Computed values

| Formula | System | Functional | Remark | Effective polar-mode frequency [cm-1] |
|---|---|---|---|---|
| Ti-substituted Hf0.75Zr0.25O2 with the tetragonal P42/nmc structure and an Ti cation fraction of 6.25% | fully relaxed, single Hf23Zr7Ti2O64 SQS | r²SCAN+rVV10 | the tetragonal cell is distorted, and is tetragonal only on average; the cell is held, and may deform if free | 187 |